DFT results

Q: What does r²SCAN+rVV10 give for the band of the bend of OH bonded to Si (mixed with the Si-O stretch of OH bonded to Si; motion of the slab's own bonds; one mode per cell) at the reacting site before the step O-H* + InMe3 → O-InMe2* + CH4 on hydroxylated (101) face of α-cristobalite SiO2 with 4.9 OH nm⁻² present as single silanols (lateral cell size 1.6 nm²)?
A: The participation of the named motion in the band is 61 %.